With r²SCAN+D3(BJ), we obtain for monoclinic As3 P1 S2 Te4 (Cm, monoclinic) an E$_{form}$ of -0.01 eV per atom.
With MS1, we obtain for monoclinic Al2 In1 P2 Sb1 (Cm, monoclinic) (remark: doubtful: it includes the strain energy of another functional's geometry) an E$_{form}$ of -0.41 eV per atom.
Calculations on hexagonal Ge2 Pd6 Sb1 (P$\bar{6}$2m, hexagonal) with PET-OMat-S (machine-learned potential) yield an E$_{form}$ of -0.48 eV per atom.
Calculations on cubic As1 Pd4 Ru4 Sb3 (P$\bar{4}$3m, cubic) with PET-OMAD-S (machine-learned potential) yield an E$_{form}$ of -0.05 eV per atom.